[r²SCAN] GeSiC (I41md), (110) surface, 4.7 Å film: E_surf = 1.12 J/m²
[PBEsol] orthorhombic Ta3Al (#63), (001) slab, 7.0-Å-thick slab: E_surf = 2.54 J/m²
[r²SCAN] AuTe2Cl (Cm), (010) surface, 4.0 Å film: E_surf = 0.33 J/m²
[HISS] SrAg2GaS4 (I-42m), (100) surface, 13.5 Å film (remark: doubtful: it includes the strain energy of another functional's geometry): E_surf = 0.43 J/m²
[rMS-RPBEl] hexagonal SrO (#194), (10-11) slab, 9.0-Å-thick slab (remark: doubtful: it includes the strain energy of another functional's geometry): E_surf = 0.88 J/m²
[PET-OMAD-S (machine-learned potential)] Hg3S2Te (Cc), (010) surface, 19.4 Å film: E_surf = 0.15 J/m²
[LDA] tetragonal K2NaNbSe4 (#121), (100) slab, 12.0-Å-thick slab (remark: doubtful: it includes the strain energy of another functional's geometry): E_surf = 0.26 J/m²
[BEEF-vdW] rhombohedral Ru2PtAg (#160), (11-20) slab, 6.8-Å-thick slab (remark: doubtful: it includes the strain energy of another functional's geometry): E_surf = 2.01 J/m²
[HSE12s] hexagonal Sr2CoCuP2 (#187), (11-20) slab, 7.8-Å-thick slab (remark: doubtful: it includes the strain energy of another functional's geometry): E_surf = 0.45 J/m²
[HSE06] tetragonal Ru5Ir4 (#139), (100) slab, 12.1-Å-thick slab (remark: doubtful: it includes the strain energy of another functional's geometry): E_surf = 3.36 J/m²
[HSE06] tetragonal SrRhNiGa2 (#119), (100) slab, 4.1-Å-thick slab (remark: doubtful: it includes the strain energy of another functional's geometry): E_surf = 1.14 J/m²
[r²SCAN] rhombohedral W3Mo2 (#166), (0001) slab, 4.5-Å-thick slab: E_surf = 3.63 J/m²
[MACE-MPA-0 (machine-learned potential)] monoclinic Ca6SeTe5 (#12), (010) slab, 19.8-Å-thick slab: E_surf = 0.57 J/m²
[PBEsol] rhombohedral Hf2CSn (#160), (11-20) slab, 6.6-Å-thick slab: E_surf = 2.31 J/m²
[BEEF-vdW] tetragonal Sc4ZrRh5 (#123), (110) slab, 9.1-Å-thick slab (remark: doubtful: it includes the strain energy of another functional's geometry): E_surf = 1.60 J/m²
[PET-OMat-S (machine-learned potential)] tetragonal Ti5Ru4Zn (#123), (110) slab, 8.6-Å-thick slab: E_surf = 2.22 J/m²